DFT results

| Crystal | Space group | Case | Theory | Remark | Result |
|---|---|---|---|---|---|
| HgZnC4N4S4 | P1, #1 | C_N^{0}, 28-atom simulation cell | LDA | - | net magnetic moment of the simulation cell (spin only) 1 μ_B; maximum local spin moment 0.420 μ_B |
| SiO2 | P6322 | Zn substituting for Si, 1 in 12 | r2SCAN+D3(BJ)-ATM | - | net magnetic moment of the simulation cell (spin only) 2 μ_B; maximum local spin moment 0.368 μ_B |
| Li2US3 | C2/m, #12 | S_i^{0}, 36-atom simulation cell | r²SCAN | - | net magnetic moment of the simulation cell (spin only) 10 μ_B; maximum local spin moment 1.895 μ_B |
| MgYGaS4 | Imma | neutral Mg-on-Ga antisite, 28-atom cell | r²SCAN | doubtful | net magnetic moment of the simulation cell (spin only) 0.218 μ_B; maximum local spin moment 0.033 μ_B |
| Fr5HF4 | I4/m | neutral F vacancy, 30-atom cell | GGA-PBEsol | - | net magnetic moment of the simulation cell (spin only) 1 μ_B; maximum local spin moment 0.020 μ_B |
| Ca2BeN2 | I4/mmm, #139 | O_N, 1/10 substitution | GGA-PBEsol | doubtful | net magnetic moment of the simulation cell (spin only) 0.334 μ_B; maximum local spin moment 0.008 μ_B |
| Ti3RuCu2 | P4/mmm | neutral Ti vacancy (next to 4 Cu and 4 Ru), 24-atom cell | r²SCAN | doubtful | net magnetic moment of the simulation cell (spin only) 5.745 μ_B |
| SnBi4S7 | P-3m1, #164 | As_S (site 2 of 4), 1/21 substitution | rVV10 | doubtful | net magnetic moment of the simulation cell (spin only) 0.331 μ_B; maximum local spin moment 0.044 μ_B |
| MgMn2P2O8F2 | P1, #1 | Vac_F^{0} (next to 2 Mn), 30-atom simulation cell | r²SCAN | doubtful: the cell isn't fully relaxed | net magnetic moment of the simulation cell (spin only) 17 μ_B; maximum local spin moment 4.175 μ_B |
| TiMnIrSn | F-43m, #216 | Ir_Mn^{0}, 32-atom simulation cell | DD-r2SCANH | doubtful | net magnetic moment of the simulation cell (spin only) 2 μ_B |
| La2CoPtO6 | P2_1/c, #14 | H_i^{0}, 40-atom simulation cell | r2SCAN+rVV10 | - | net magnetic moment of the simulation cell (spin only) 11 μ_B; maximum local spin moment 2.542 μ_B |
| Sn2TiO4 | P4_2/mbc, #135 | H_O (next to 1 Sn and 2 Ti), 1/16 substitution | r²SCAN | - | net magnetic moment of the simulation cell (spin only) 1 μ_B; maximum local spin moment 0.367 μ_B |
| Hg2Zn3S3Se2 | R3m, #160 | Zn_i^{0}, 40-atom simulation cell | optPBE-vdW | doubtful | net magnetic moment of the simulation cell (spin only) 0.125 μ_B; maximum local spin moment 0.022 μ_B |
| L12 Fe3Pt | - | Li_Fe, 1/24 substitution | HSE06 | - | net magnetic moment of the simulation cell (spin only) 75 μ_B; maximum local spin moment 3.439 μ_B |
| In6P2As3Sb | P-4m2 | neutral In-on-As antisite (site 2 of 2), 24-atom cell | LDA | doubtful | net magnetic moment of the simulation cell (spin only) 0.000 μ_B |
| Ba2CaMoO6 | C2/m | neutral Ba vacancy, 30-atom cell | GGA-PBEsol | - | net magnetic moment of the simulation cell (spin only) 2 μ_B; maximum local spin moment 0.462 μ_B |
| Ra2YOsO6 | Fm-3m, #225 | Se_O, 1/18 substitution | r2SCAN+D3(BJ) | not the ground state; doubtful: the cell isn't fully relaxed | net magnetic moment of the simulation cell (spin only) 9 μ_B; maximum local spin moment 1.615 μ_B |
| CrZnSF5 | P1, #1 | Vac_F^{0} (site 8 of 10), 32-atom simulation cell | GGA-PBEsol | doubtful: the moment doesn't fit the electron count, so bands are partly filled on this k-mesh | net magnetic moment of the simulation cell (spin only) 12.34 μ_B; maximum local spin moment 2.454 μ_B |
| indium orthoniobate | P2/c, #13 | Sr_Nb, 1/4 substitution | r2SCAN+D3(BJ)-ATM | - | net magnetic moment of the simulation cell (spin only) 3 μ_B; maximum local spin moment 0.653 μ_B |
| MgCdZn2Te4 | Pm, #6 | Vac_Zn^{0} (site 1 of 2), 32-atom simulation cell | DD-r2SCANH | doubtful | net magnetic moment of the simulation cell (spin only) 2 μ_B |
| HfFe2Ge | Fm-3m, #225 | Vac_Fe^{0}, 32-atom simulation cell | rMS-RPBEl | doubtful: the moment doesn't fit the electron count, so bands are partly filled on this k-mesh | net magnetic moment of the simulation cell (spin only) 1.776 μ_B; maximum local spin moment 1.051 μ_B |
| BaMoO3 | R-3m, #166 | Vac_Mo^{0} (site 1 of 2), 30-atom simulation cell | AM05 | doubtful | net magnetic moment of the simulation cell (spin only) 2.332 μ_B |
| potassium niobium oxide | Amm2, #38 | Ge_Nb, 1/8 substitution | GGA-PBEsol | doubtful: the moment doesn't fit the electron count, so bands are partly filled on this k-mesh | net magnetic moment of the simulation cell (spin only) 0.525 μ_B; maximum local spin moment 0.049 μ_B |
| Sc3IrO6 | R-3, #148 | Vac_Ir^{0} (site 1 of 2), 40-atom simulation cell | GGA-PBEsol | doubtful: two programs disagree under PBEsol | net magnetic moment of the simulation cell (spin only) 3 μ_B |